Within LDA, the Rh2Pt5(001) surface (C2/m, monoclinic) (18.2 Å slab) is found to have a calculated band gap of 0.00 eV.